Simulation summary

Within r²SCAN, ordered Hf$_{0.2}$Zr$_{0.8}$C [I4/mmm] is found to have a unscreened plasma energy of free electrons of 3.18 eV, a lowest plasmon of 16.11 eV, a sunlight absorbed by an opaque piece of 52 %, a daylight through a 10 nm film of 32 %, a width of hyperbolic range of 0.00 eV and a mean interband ε2 from 800 to 2500 nm of 25.
the lanthanum ruthenium platinum germanide La$_{2}$Ru$_{3}$PtGe$_{4}$ [P$\bar{4}$m2] was studied in r²SCAN, where its unscreened plasma energy of free electrons equals 3.26 eV, its least unscreened plasma energy over polarisations equals 2.67 eV, its lowest plasmon equals 14.59 eV, its sunlight absorbed by an opaque piece equals 49 %, its daylight through a 10 nm film equals 28 % and its width of hyperbolic range equals 0.00 eV.
Within r²SCAN, LaZn$_{3}$Al intermetallic [Cmme] is found to have a unscreened plasma energy of free electrons of 4.71 eV, a least unscreened plasma energy over polarisations of 4.43 eV, a lowest plasmon of 12.93 eV, a sunlight absorbed by an opaque piece of 40 %, a daylight through a 10 nm film of 23 % and a width of hyperbolic range of 0.00 eV.
Within r2SCAN+rVV10, Ba$_{2}$SSi [Cmcm] is found to have a unscreened plasma energy of free electrons of 1.61 eV, a least unscreened plasma energy over polarisations of 0.57 eV, a lowest plasmon of 10.87 eV, a sunlight absorbed by an opaque piece of 71 %, a daylight through a 10 nm film of 56 % and a width of hyperbolic range of 0.20 eV.
Within r²SCAN, V$_{4}$Ni$_{5}$ intermetallic [I4/mmm] is found to have a unscreened plasma energy of free electrons of 2.52 eV, a lowest plasmon of 13.15 eV, a sunlight absorbed by an opaque piece of 36 %, a daylight through a 10 nm film of 11 % and a mean interband ε2 from 800 to 2500 nm of 53.
Within r²SCAN, the lanthanum ruthenium gallium carbide LaRu$_{2}$Ga$_{2}$C [P4/mmm] is found to have a unscreened plasma energy of free electrons of 3.80 eV, a least unscreened plasma energy over polarisations of 3.68 eV, a sunlight absorbed by an opaque piece of 46 %, a daylight through a 10 nm film of 30 % and a mean interband ε2 from 800 to 2500 nm of 33.
Within r²SCAN, TiTa$_{2}$W$_{2}$Mo$_{4}$ intermetallic [C2/m] is found to have a unscreened plasma energy of free electrons of 6.15 eV, a least unscreened plasma energy over polarisations of 5.33 eV, a lowest plasmon of 15.17 eV, a plasmonic quality −ε1/ε2 at 633 nm of 0.04, a sunlight absorbed by an opaque piece of 36 % and a daylight through a 10 nm film of 17 %.
BaAgGa2 [R-3m] was studied in r²SCAN, where its unscreened plasma energy of free electrons equals 4.49 eV, its least unscreened plasma energy over polarisations equals 2.59 eV, its lowest plasmon equals 10.55 eV, its plasmonic quality −ε1/ε2 at 633 nm equals 0.22, its sunlight absorbed by an opaque piece equals 46 % and its daylight through a 10 nm film equals 43 %.